{"compound": "Cd4Mg2S2TeSe3", "space_group": "C2, #5", "method": "DFT (PBEsol)", "E_mix (ref. MgCd2SSe2 and MgCd2STe2, both Immm) [meV atom⁻¹]": 6.096}
{"compound": "Cd4Mg2S2Te3Se", "space_group": "C2, #5", "method": "DFT (r2SCAN)", "remark": "doubtful: the cell and its end members may not have kept one structure", "E_mix (ref. MgCd2SSe2 and MgCd2STe2, both Immm) [meV atom⁻¹]": 5.603}